ωB97M-V/SMD//B3LYP-D4 run on the aqueous oxidation of the Ge-Si bond of GeH2(OH)-SiH3 (a cluster model of SiGe) by H2O2 with HCl, 3 further explicit waters, etchant at 1 mol/L, its parts already together, multistep oxidation (remark: this method missed its lab check; the change with temperature is unreliable; ωB97M-V's barriers for Ge and SiGe are far above those from measured etch rates) finished: free energy of activation ΔG_act (80 °C, max. rise from reactants or any prior minimum) = 96.3 kJ mol⁻¹, base-10 logarithm of the per-bond Eyring rate in s⁻¹ at 80 °C and a pre-associated etchant concentration of 1 mol L⁻¹ = -1.4
ωB97X-D3(BJ) run on the reactant complex of the gas-phase ligand exchange WH2F4 + BH3 → WH3F3 + BH2F, singlet finished: W–F separation for the bond that undergoes scission in the reaction = 1.83 Å, W-F Mayer bond order (bond broken by the reaction) = 1.12, B–H separation for the bond that undergoes scission in the reaction = 1.30 Å, B-H Mayer bond order (bond broken by the reaction) = 0.51, r(W–H) for the bond made in the reaction = 1.88 Å, Mayer bond order for the tungsten–hydrogen bond established in the course of the reaction = 0.43
r2SCAN ΔSCF on r2SCAN+rVV10 geometries run on amorphous Ta₂O₅ with a surface OH density of 4.7 nm⁻², N atom (bonded to 2 C and Si, and to Ta of the surface) of intact adsorbed SiMe3(NMe2), surface concentration Γ = 0.79 nm⁻² (remark: its lab check passed, but had no case like this; one small patch, and a learned potential made the glass; the surface is metastable, as it has a lower form; at best metastable, as a reacted form is lower) finished: N 1s binding energy (referenced to the vacuum level of the adsorbate-free surface, calibrated to one measured line) = 403.41 eV
HSE06 on r2SCAN geometries run on amorphous In-Zn-O with In:Zn = 2:1, 24 Zn atoms, non-defective cell, melt-quench realization 4 (remark: such values missed their lab check; a learned potential made the glass) finished: average magnitude of the ⁶⁷Zn quadrupole coupling constant C_Q over all Zn atoms = 20.1 MHz, ⁶⁷Zn QCC C_Q (mean magnitude over the 16 atoms with oxygen coordination number 4) = 19.4 MHz, ⁶⁷Zn QCC C_Q (mean magnitude over the 8 atoms with oxygen coordination number 5) = 21.4 MHz
LAK on r2SCAN geometries run on F-43m BP host with carbon incorporated at 1.56% of the boron lattice positions (6.7×10²⁰ cm⁻³), periodic dopants in charge state q = 0, undoped lattice parameters from r2SCAN, w/o SOC (remark: the same calculation in HSE06 missed its lab check) finished: theoretical doping-induced band gap change between the host-like band edges = -0.072 eV
r2SCAN with half a core hole run on amorphous In-Ga-O with In:Ga = 1:5, O atom (of a hydroxyl; neighbours Ga at 1.91 Å (which has 4 O), Ga at 1.97 Å (5 O); H at 0.999 Å; 1.0 Å from the defect) at interstitial H (charge +1; as a hydroxyl; nearest metals Ga at 2.3 Å, Ga at 2.4 Å, Ga at 2.5 Å, In at 3.1 Å and In at 3.2 Å), 1 eV line broadening, absolute energy scale set by the measured peak of ZnO (remark: not checked against measurements; a learned potential made the glass) finished: O K-edge σ_abs at peak 1 of 2 = 0.81 Mb, X-ray absorption cross-section σ at the 2nd of 2 O K-edge peaks = 1.88 Mb
DFT (PBEsol) run on layered hexagonal (held flat) GaN with Mg on 8.33% of the cation sites and Sn on 8.33% of the cation sites, stress-free, one quasi-random Ga40Mg4Sn4N48 cell (remark: not checked against measurements) finished: a = 3.359 Å, lattice parameter c = 4.701 Å
r2SCAN on HSE06 geometries run on 4H-silicon carbide [P6₃mc], Ir incorporated on the Si sublattice, 4H polytype, charge -1, spin 1, on the hexagonal site of Si, about Cs symmetry, nucleus: Si with 4 C at 1.85 to 1.90 Å, 3.11 Å from the atom with the most spin, mean of 2 alike (remark: the ground state is unsure; the isotropic part lacks core polarization) finished: ²⁹Si isotropic hyperfine coupling constant = -15.1 MHz, ²⁹Si dipolar hyperfine coupling T (A∥ = a_iso + 2T) = -0.74 MHz
B3LYP-D4/C-PCM with no outer waters run on Sn(C₆H₄O₂)(OH)⁻ (aq), distorted trigonal pyramidal, singlet, ligand bound by 2 phenolic O; ligand, in any protonation state: catecholate finished: maximum harmonic vibrational wavenumber = 3793 cm⁻¹
r2SCAN meta-GGA run on gallium nitride, B incorporated on the Ga sublattice adjacent to Zn incorporated on the Ga sublattice, charge -1, atom: B with 4 N at 1.59 to 1.70 Å, part of the defect finished: QTAIM atomic charge of B in the ground state = 2.17 e
r2SCAN meta-GGA run on additional He atom in a-Ti₃₇Al₂₇C₃₆, in one cell, at the most stable site, with nearby atoms Al 1.98, C 2.38, Ti 3.09 Å away (remark: a learned potential made the glass) finished: vibrational frequency ν_min of He (lowest of 3 modes, fixed host) = 282 cm⁻¹, median of the three helium vibration frequencies in the frozen-host approximation = 438 cm⁻¹, highest of the three normal-mode frequencies of helium in a rigid host = 494 cm⁻¹
r2SCAN+rVV10 run on NH₂/NH-terminated β-Si₃N₄(0001) (6.0 NH₂ nm⁻², 6.0 NH nm⁻²), band of the bend of NH bonded to two B and Si (the higher in wavenumber of 2 such; one mode per cell) at the reacting site after the step N-H* + B2H6 → N-B2H5* + H2, 1.5 nm² per periodic cell (remark: such values missed their lab check in r2SCAN+rVV10; the product may have lower forms) finished: wave number (harmonic) = 1366 cm⁻¹
rev-vdW-DF2 run on gaseous Co(C12H28NP2Se2)2 (C12H28NP2Se2 has SMILES CC(C)P(=[Se])(N=P([Se-])(C(C)C)C(C)C)C(C)C), from the crystal with space group P1̄, 2 formula units per primitive cell finished: dipole moment μ = 0.28 D, mean Co-Se bond length = 2.392 Å
HSE06 hybrid DFT run on a C vacancy near the interface of nitrided SiO2 on the polar faces of 4H-SiC, 0.8 Å into the 4H-SiC from interface 2, the C face, (000-1), of 4H-SiC against nitrided SiO2, at a site bonded to 1 O + 3 Si (remark: one site in one model; a metastable level; this method missed its lab check) finished: (+1/0) charge transition level above the VBM of 4H-SiC = 0.75 eV, thermodynamic charge-transition level ε(+1/0) below the conduction-band minimum of 4H-SiC = 2.38 eV, (+1/0) charge transition level above the a-SiO₂ VBM = 3.03 eV, trap depth below the conduction band of amorphous SiO₂, +1/0 transition = 4.45 eV
HSE06 hybrid DFT run on zinc selenide, Au incorporated on the Zn sublattice, spin state with total moment 2 μB for defect charge +1 and 1 μB for defect charge 0 (remark: such energies were too low in their lab check) finished: vertical emission energy for radiative capture of an electron by the defect in charge state +1 = 2.12 eV, vertical photoionization energy for hole emission from charge state +1 = 0.30 eV
rev-vdW-DF2 run on saturated AlN(101̄0) with one Al–NH₂ bond per topmost Al and one N–H bond per topmost N, band of the twist of NH2 bonded to Al and Hf (mixed with the bend of NH bonded to three Al; one mode per cell) at the reacting site after the step N-H* + N-Hf(NH2)3* → (N)2Hf(NH2)2* + NH3 (earlier: HfCl4 binds at N-H and loses Cl as HCl, then NH3 replaces the grafted group's Cl with NH2, releasing HCl (three times)), 0.9 nm² per periodic cell (remark: not checked against measurements; the product may have lower forms) finished: per-cell infrared absorption intensity for light polarized normal to the surface = 0.1 km/mol
HSE06 on r2SCAN geometries run on Ni interstitial in a-AlN, most stable site in each amorphous cell, cell-averaged (remark: not checked against measurements; a learned potential made the glass) finished: charge-state transition level (2+/+) referenced to the VBM = 0.82 eV, charge-state transition level (+/0) referenced to the VBM = 2.00 eV
r2SCAN meta-GGA run on β-gallium oxide [C2/m], C incorporated on the O sublattice adjacent to a Li interstitial defect, defect charge +1, O site with CN = 3, host d(O–Ga) = 1.84–1.94 Å (remark: such values missed their lab check, which had only other elements) finished: Ga 2p core-electron binding energy shift ΔCEBE referenced to defect-free bulk (initial-state model, mean of 2 atoms at a distance of 1.6 Å from the defect centre) = 0.29 eV, Ga 2p core-electron binding energy shift ΔCEBE referenced to defect-free bulk (initial-state model, mean of 2 atoms at a distance of 3.0 Å from the defect centre) = 0.63 eV, Ga 2p XPS binding energy shift from the pristine host (initial-state approximation, one atom 3.2 Å away from the defect center) = 0.03 eV, Ga 2p XPS binding energy shift from the pristine host (initial-state approximation, one atom 4.0 Å away from the defect center) = 0.67 eV, initial-state Ga 2p ΔBE referenced to the defect-free host (1 atom, distance to defect center 4.1 Å, algebraic minimum over 2 nonequivalent sites at that distance) = 0.48 eV, Ga 2p BE shift vs. defect-free bulk in the initial-state approximation (single atom 4.1 Å from the defect centre, higher-valued of 2 environments at this distance) = 0.70 eV
r2SCAN meta-GGA run on fcc Rh Σ7 (321)[1̄11] symmetrical tilt boundary containing W, solute on the Rh site 2.4 Å away from the interface plane, boundary area of 0.81 nm² per solute atom (remark: this method missed its lab check) finished: segregation energy ΔE_seg from a bulk Rh substitutional site (negative if bound) = 0.24 eV
r2SCAN+rVV10//rev-vdW-DF2 run on CH₃CH₂I* → CH₃CHI* + H* on Ir(111) with 2.5 nm⁻² of preadsorbed N,N'-dimethylacetamidinate, 1.61 nm² cell, Me-amd: N,N'-dimethylacetamidinate (remark: the same calculation in rev-vdW-DF2 missed its lab check on clean surfaces' barriers; the clean surface's cell may differ in width) finished: change in transition-state energy from the clean surface, with both energies relative to the gas = 0.66 eV
r2SCAN+rVV10//rev-vdW-DF2 run on SiH₃SiH₂ on the Co/Si-terminated (100) surface of CoSi at an initial Cl coverage of 8.5 atoms nm⁻², slab cell with a surface area of 1.17 nm² (remark: the same calculation in rev-vdW-DF2 missed its lab check on clean surfaces; the surface itself rearranges; the layer rearranges into a higher form than its reference, and a lower one may exist; the slab's lower magnetic state isn't used) finished: reaction energy of formation from gaseous SiH₄ and gaseous H₂ = 0.32 eV, weakening of adsorption relative to the clean surface (positive if weaker) = 3.12 eV
RPBE on r2SCAN geometries run on tungsten diselenide, lattice W atom given an initial recoil energy, 2H phase, one run with a 17.2 eV PKA bonded to 6 Se atoms, 150-atom cell at 0 K, r2SCAN+rVV10 lattice constants, PKA launched ~3° off [0001] and 48° from the vector to a bonded neighbour, aimed 0.2 Å wide of the Se atom 4.9 Å in front (remark: not checked against measurements; run without spin, though a magnetic state lies lower) finished: stored defect energy after relaxation = 8.10 eV
ωB97M-V/SMD//B3LYP-D4 run on intermediate in the aqueous cleavage of the Si-O bond of Si(CH=CH2)(CH3)2-OSiH3 (a cluster model of a silylated oxide or low-k film) by water (helped by H3PO4), 3 further explicit waters, etchant at 1 mol/L, associative path; at this point: adduct finished: Wiberg index of the scissile Si–O bond to the leaving group = 0.31, IAO partial charge of the central Si = 1.48 e, IAO charge on the leaving O = -0.85 e
r2SCAN+rVV10 run on FE Hf₀.₅Zr₀.₅O₂(111) (Pca2_1) between (111)-oriented rhodium plates with no voltage across them, 6 cation planes thick, ordered alloy, fcc Rh strained to fit the film, abrupt single-domain model, polarization counted from cubic fluorite, with 1 O added for each outermost cation at its top interface, polarized away from the top interface (remark: not checked against measurements) finished: through-thickness electric field in the film (positive along P, negative against it) = -4.5 MV/cm